1. In2NP in P3m1, No. 156: MACE-MPA-0+D3(BJ) (machine-learned potential) heat of formation 0.01 eV per atom